Calculated properties

HSE06 predicts that a phosphorus-on-indium antisite (P_{In}) in zinc-blende indium phosphide (charge +1, spin 1/2, about C3v symmetry, nucleus: P with 3 In at 2.56 to 2.57 Å and 1 P at 2.61 Å, with the most spin) (remark: its structure isn't quite that of the measured centre; the isotropic part lacks core polarization) has a principal ³¹P hyperfine value (smallest in size) of 658 MHz, a principal ³¹P hyperfine value (middle in size) of 658 MHz and a principal ³¹P hyperfine value (largest in size) of 984 MHz.